Calculated properties

r²SCANh predicts that LiGaGeSiN4 (Pc) has a total magnetic moment per atom of 0.00 μB/atom.